First-principles data

Within HSE06+D3, GeI₃ (space group R-3, No. 148) is found to have a volume of 46.6 Å³ per atom. Fe₅Ni₄Si₃ (space group Imm2, No. 44) (Imm2 order with 67% unlike pairs) was studied in HSE06 hybrid DFT (remark: doubtful: it includes the strain energy of another functional's geometry), where its formation energy equals -0.33 eV per atom. Within HISS, Hf5Cd4Al (space group P4/mmm) (+1% biaxial strain in the (001) plane) is found to have a calculated band gap of 0.00 eV. C₄H₉NO₄Se (space group Pc, No. 7) (+1.6% biaxial strain in the (001) plane, other dimensions held) was studied in r²SCAN+D3(BJ), where its mean electron effective mass equals 2.43 electron masses. Within r2SCAN meta-GGA, V2MoGe2 (space group P4/mbm) (+2% biaxial strain in the (110) plane) is found to have a strain normal to the (110) plane of -1.463 %. Cu₂SnS₃ (space group Immm, No. 71) was studied in HSE06 hybrid DFT (remark: doubtful: it includes the strain energy of another functional's geometry), where its formation energy equals -0.21 eV per atom. As measured, Cu2SnS3 (phase not stated) has a formation enthalpy of -263.79 kJ/mol (298 K, from measured reaction enthalpy plus reference data). Within DFT (PBEsol), RhNi4 (space group I4/mmm) is found to have a bulk modulus of 232 GPa. Cu₅Al₃ (space group P3m1, No. 156) was studied in PET-OMat-S (machine-learned potential), where its lowest optical phonon at the zone centre (negative if imaginary) equals 44.11 cm⁻¹. SiC (space group P3m1, No. 156) was studied in MEAM (force field), where its energy relative to the P63mc structure equals 0.21 meV/atom. Cu2GeS3 (space group Imm2) (at 2.5 GPa) was studied in DFT (PBEsol), where its density of states within about 0.2 eV of the Fermi level equals 0.089 states/eV per atom. Within r2SCAN meta-GGA, Ti₂Cr₂CN₃ (space group Cmm2, No. 35) (+1.5% uniaxial strain along [001], other dimensions held) is found to have a mean distance to the nearest neighbour of 2.067 Å, a shortest distance from Cr to its first shell of neighbours of 2.027 Å and a longest distance from Cr to its first shell of neighbours of 2.185 Å. Within HSE06 hybrid DFT, Ag₆Bi₂SC₄O₁₆ (space group Fd-3, No. 203) (remark: doubtful: it includes the strain energy of another functional's geometry) is found to have a formation energy of -0.84 eV per atom. Within HSE03, Hf₂N₂Se (space group P6₃/mmc, No. 194) is found to have a calculated band gap of 1.24 eV. Within MVS, Li₃CuF₆ (space group R3, No. 146) (on the lattice of Li3AgF6) is found to have a largest spin moment on one atom of 1.164 μB. ScTlSe2O8 (space group P-3m1) was studied in MACE-MPA-0 (machine-learned potential) (remark: without LO-TO splitting), where its highest zone-center phonon frequency equals 904 cm⁻¹. Ba₂Si₃O₈ (space group P2₁, No. 4) (+1.5% biaxial strain in the (001) plane, other dimensions held) was studied in r2SCAN meta-GGA, where its mean electron effective mass equals 0.47 electron masses.